silicon (Si) [#227], periodically ordered alloy containing 1 B_Si per 16 Si lattice sites, electrically neutral F-43m cell of Si15B, shear loading along [11-2] on (111), fully relaxed apart from the imposed shear / DFT-r2SCAN / d(Si–Si) (most elongated Si–Si bond, shear strain γ = 0%) 2.371 Å / d(Si–Si) (most elongated Si–Si bond, shear strain γ = 1.4%) 2.376 Å / d(Si–Si) (most elongated Si–Si bond, shear strain γ = 3.5%) 2.382 Å / d(Si–Si) (most elongated Si–Si bond, shear strain γ = 7%) 2.395 Å / d(Si–Si) (most elongated Si–Si bond, shear strain γ = 10.5%) 2.410 Å / d(Si–Si) (most elongated Si–Si bond, shear strain γ = 14%) 2.424 Å
cobalt disilicide (CoSi2) [#225], fluorite-type structure, under a constant hydrostatic pressure of 4 GPa, in shear on (001) along [110], other stresses relaxed, stress and strain counted from the hydrostatic state / DFT-r2SCAN / d(Si–Si) (most elongated Si–Si bond, shear strain γ = 0%) 2.639 Å / d(Si–Si) (most elongated Si–Si bond, shear strain γ = 1.4%) 2.656 Å / d(Si–Si) (most elongated Si–Si bond, shear strain γ = 3.5%) 2.681 Å / d(Si–Si) (most elongated Si–Si bond, shear strain γ = 7%) 2.728 Å / d(Si–Si) (most elongated Si–Si bond, shear strain γ = 10.5%) 2.784 Å
titanium disilicide (TiSi2) [#70], structure type C54, axis convention c > a > b, shear plane (001), shear direction [110], other σij = 0 / DFT-r2SCAN / d(Si–Si) (most elongated Si–Si bond, shear strain γ = 0%) 2.519 Å / d(Si–Si) (most elongated Si–Si bond, shear strain γ = 1.4%) 2.528 Å / d(Si–Si) (most elongated Si–Si bond, shear strain γ = 3.5%) 2.542 Å / d(Si–Si) (most elongated Si–Si bond, shear strain γ = 7%) 2.571 Å / d(Si–Si) (most elongated Si–Si bond, shear strain γ = 10.5%) 2.609 Å / d(Si–Si) (most elongated Si–Si bond, shear strain γ = 14%) 2.663 Å
molybdenum disilicide (MoSi2) [#139], C11b, tension ∥ [100], all other σij = 0 / DFT-r2SCAN / bond length d of the most stretched Si–Si pair at a tensile strain of 12.5% 2.730 Å